Computed values

Formula & Symmetry & Theory & Result \\
\hline
BaBiAsO6 & P312 & HSE06 & calculated band gap 3.19 eV \\
Sr2SnN2 & Cmce & r²SCAN & mean Bader basin volume (Sr) 18.2 Å³; mean Bader basin volume (Sn) 25.8 Å³; mean Bader basin volume (N) 19.3 Å³ \\
Sr₂LaZn & P4mm, tetragonal & r²SCAN & reflectance (450 nm) 52 %; reflectance (550 nm) 59 %; reflectance (633 nm) 61 %; reflectance (650 nm) 62 % \\
Y₆MnSb₂ & P-62m, hexagonal & r²SCAN+rVV10 & site moments (Mn) -3.86 μB \\
Pt₅Zn₆ & Immm, orthorhombic & r²SCAN & mean Bader basin volume (Pt) 19.2 Å³; mean Bader basin volume (Zn) 11.3 Å³ \\
ZnBeTe₂ & P3m1, trigonal & r²SCAN with spin–orbit coupling & r2SCAN gap with the coupling 1.83 eV \\
Ta₆Cr₃Fe₃C₂ & Imm2, orthorhombic & r²SCAN & electrons per atom (filled shells, Ta 5d) 3.9; band centre from the Fermi level (filled shells, Ta 5d) -2.79 eV; electrons per atom (filled shells, Cr 3d) 5.2; band centre from the Fermi level (filled shells, Cr 3d) -1.93 eV; electrons per atom (filled shells, Fe 3d) 6.7; band centre from the Fermi level (filled shells, Fe 3d) -2.67 eV \\
CeMnI₆ & P-31m, trigonal & r²SCAN+U+rVV10 & effective density of valence states at 300 K 6.4e+19 per cm³; distance to the next valence band of its spin 0.03 eV; distance to the valence top of the other spin 0.02 eV \\